DFT results

r²SCAN+U run on CrTiF6 (I4/mmm) finished: mean voltage of filling it with K = 2.82 V
r²SCAN+U run on NaWF6 (C2/m), element: K finished: mean voltage of filling it with K = 3.06 V